First-principles data

- Re3Co [P63/mmc]: LDA calculated energy band gap 0.00 eV
- trigonal HfTe2 [P-3m1], nanosheet, 1 layer: PBE+D3(BJ) mean distance to the closest neighbouring atom 2.879 angstrom, thickness excluding van der Waals radii 3.597 angstrom, a-axis length 3.893 angstrom
- trigonal ordered In0.5Al0.5Sb [P3m1], neutral Al_{In} center, 36-atom cell, from the pure elements: PET-MAD-S 1.6 (machine-learned potential) formation energy E_f -0.11 eV
- hexagonal ordered Sn0.5Ge0.5 [P63mc], As_{Ge} center, 1 in 18: r2SCAN a-axis length 4.330 angstrom, unit cell dimension c 7.119 angstrom, ⟨d_NN⟩ (dopant site, 4-fold coordination) 2.709 angstrom, relative variation of the volume per atom 0.485 %